r2SCAN+rVV10 gives Mg on Bi's site in BiSbTe3 in P2/m (an ordered alloy) a Q<sub>Bader</sub>(Mg), q = -1 of 1.62 e.